compound  space group  system  method  remark  result
c-indium sesquioxide  -  Zn-for-In substitution complexed with a H interstitial, In site in a shell of 6 O, mean radius 2.19 Å, charge states +1 and 0 with net moments of 1 μB and 0 μB respectively, the 0 state being metastable  DD-r2SCAN + one-dimensional multiphonon theory with HSE06 coupling  the carrier changes its orbital on the way; other routes probably dominate; such values missed their lab check badly, and real capture can be far faster  σn(T = 300 K) for direct multiphonon capture of an electron at a defect of charge +1 8e-19 cm²
one adsorbed tungsten atom at a step with a triangular microfacet (B type) on the (111) surface of silver  -  -  GGA-PBEsol  the adatom is metastable, as it's lower once it enters or rearranges the surface  step-foot site energy referenced to the terrace -1.020 eV
MgSiO3 (amorphous)  -  one triplet O2 molecule, at rest in the deepest energy well of a single cell, centered 2.6 Å from the closest atom of the undisturbed matrix, with a closest contact of 2.31 Å between O and Mg  r2SCAN+rVV10  a learned potential made the glass; bonds of the glass change; the search can miss sites where the gas takes an electron or reacts  sum of the net Bader charges of the molecule's atoms -0.09 e; on-molecule spin as a fraction of the free-molecule spin (S/S_free) 0.97; bond distance within the molecule 1.230 Å; maximum atomic displacement of the glass 0.68 Å; energy cost of deforming the glass 0.10 eV
tungsten  Pm-3n  substitutional Os, energetically preferred site among the inequivalent ones  PBEsol on r2SCAN geometries  not checked against measurements  Os defect formation energy (reference: elemental bulk Os) -0.19 eV
hydroxylated monoclinic ZrO2(-111), with 4.5 bridging OH per nm²  -  C atom (bonded to 2 H, C and Ru) of intact adsorbed RuCpEt(CO)2, coverage 0.75 per nm²  PBEsol ΔSCF on r2SCAN+rVV10 geometries  not checked against measurements  core-level C 1s binding-energy shift (relative to C bonded to 2 H, C and Ru in gaseous RuCpEt(CO)2) -0.19 eV
niobium metal  Im-3m  freestanding 0.7-nm-thick (110)-oriented thin film, 3-atomic-layer slab, ordered O adsorption on the top side at a coverage of 6.4 × 10¹⁴ atoms/cm², conduction along [1-1-1] at 300 K  RPBE on rescaled r2SCAN geometries  not checked against measurements  ballistic conductance per unit width at E − EF = -0.2 eV 8.31 G₀/nm; ballistic conductance per unit width at E − EF = -0.1 eV 8.51 G₀/nm; ballistic conductance per unit width at E − EF = +0.1 eV 7.96 G₀/nm; ballistic conductance per unit width at E − EF = +0.2 eV 8.09 G₀/nm
atomic H on Cp-precovered Ir(111) (1.2 Cp/nm²)  -  surface cell area 1.61 nm²  r2SCAN+rVV10//rev-vdW-DF2  the same calculation in rev-vdW-DF2 missed its lab check on clean surfaces  E_form (ref. H2(g)) -0.58 eV
polar orthorhombic (Pca21) ZrO2 with Zn on 3.12% of the cation sites and compensating vacancies on 1.56% of the O sites  -  (001) thin film, in-plane biaxial strain +2%, one Zr31ZnO63 quasirandom supercell, homogeneous ferroelectric switching with the path passing through the tetragonal polymorph  r2SCAN+rVV10  not checked against measurements; the path passes a structure below both polar states; the tetragonal structure is no minimum here, so the path may pass by others  ferroelectric switching energy barrier 28.5 meV per formula unit
a-InGaZnO4 obtained at a quenching rate of 3 K ps⁻¹  -  In atom (with a share of the trapped electrons; neighbours O at 2.12, 2.22, 2.27 and 2.33 Å; nearest metal In at 2.86 Å; 1.78 Å from the defect) at an O vacancy holding one H (charge -1; as H on metal; the missing O was bonded to 2 In and 1 Zn; nearest metals In at 1.8 Å, In at 1.9 Å, Zn at 2.2 Å, Ga at 3.3 Å and Zn at 3.5 Å)  HSE06 on r2SCAN geometries  such values missed their lab check, which had only other elements; a learned potential made the glass; it may ionize in a larger cell; metals trap two of the electrons, and in HSE06 such forms are almost never as stable as charge +1  indium-115 quadrupolar coupling C_Q -215 MHz; electric field gradient asymmetry parameter 0.61
molybdenum  Im-3m  Cu_Mo + C_i defect complex, supercell of 108 sites, pair distance 2.10 Å, 4 shared host neighbours, C with 5 neighbouring Mo  r²SCAN  not checked against measurements; the interaction reaches far, so further shells and periodic images may matter  pair binding energy (positive when binding is favorable) -0.073 eV
Ga-Zn-O in the amorphous phase (Ga:Zn at. ratio 5:1)  -  O atom (bonded to 2 Ga and 1 Zn; 2.43 Å from the defect) at an O vacancy with one H 2.2 Å away (charge -1; as H on metal; the missing O was bonded to 2 Ga and 1 Zn; the metals nearest to the vacant site are Ga at 1.4 Å, Ga at 1.6 Å, Zn at 2.4 Å, Ga at 2.7 Å and Zn at 3.1 Å)  LAK on r2SCAN geometries  such values missed their lab check; a learned potential made the glass; metals trap two of the electrons  ¹⁷O NMR quadrupolar coupling parameter C_Q 5.59 MHz
HfZrO4  Pc  Al on Zr's site next to Ti on Hf's site, polar orthorhombic phase, Hf and Zr in alternate (001) planes, charge 0, spin 1/2, about C1 symmetry  DD-PBE0 on HSE06 geometries  a lower, rearranged state exists  net spin magnetization summed over all Al sites -0.01 electrons; net spin magnetization summed over all Hf sites -0.01 electrons; net spin magnetization summed over all O sites 1.03 electrons; net spin magnetization summed over all Ti sites 0.00 electrons; net spin magnetization summed over all Zr sites -0.01 electrons
adlayer of NH on Al/Cu-terminated θ-CuAl2(101)  -  surface cell area 1.41 nm²  rev-vdW-DF2  lies above a mixture of thinner and denser layers in rev-vdW-DF2  φ (coverage 2.1 nm⁻²) 4.29 eV; q_Bader per adsorbate (average, 2.1 nm⁻²) -1.61 e
Ga-Zn-O in the amorphous phase (Ga:Zn at. ratio 1:2)  -  O atom (bonded to 1 Ga and 3 Zn; 3.27 Å from the defect) at interstitial H (charge -1; as a hydroxyl; nearest metals Zn at 2.4 Å, Zn at 2.4 Å, Ga at 2.5 Å, Zn at 2.9 Å and Zn at 3.1 Å)  r²SCAN  not checked against measurements; a learned potential made the glass; metals trap two of the electrons, and in HSE06 such forms are almost never as stable as charge +1; includes a lasting rearrangement of the glass; without the cell's charged background, about 0.2 eV higher per unit of positive charge; with the core hole its sign may differ  initial-state oxygen 1s core-electron binding energy minus its mean value in the film without defects 0.34 eV; initial-state chemical shift of the O 1s XPS binding energy from the same atom's defect-free value 0.05 eV
single Sn adatom at an A step (with a square microfacet) of Ni(111)  -  -  transition-state theory on r2SCAN+rVV10 with RPBE's prefactor  this method missed its lab check on barriers; the prefactor is assumed, and may be tenfold off  step-down rate per path via exchange with a step-edge atom at 25 °C 350 s⁻¹; step-down rate per path via exchange with a step-edge atom at 100 °C 29000 s⁻¹; step-down rate per path via exchange with a step-edge atom at 250 °C 4.3e+06 s⁻¹; step-down rate per path via exchange with a step-edge atom at 400 °C 7e+07 s⁻¹
B replacing Si near the interface of HfO2 on Si(001)  -  in amorphous HfO2, 0.0 Å from interface 1, where the upper (001) face of Si meets HfO2  HISS  one site in one model; includes a wider rearrangement of the stack; the same calculation in HSE06 missed its lab check  (+1/-1) charge transition level above the Si VBM 0.94 eV